DFT results

C6H20N2O9Pt (P-1) by r2SCAN+rVV10 => mean Bader basin volume (N) 13.6 Å³, mean Bader basin volume (H) 3.5 Å³, mean Bader basin volume (Pt) 12.8 Å³, mean Bader basin volume (C) 7.4 Å³, mean Bader basin volume (O) 16.7 Å³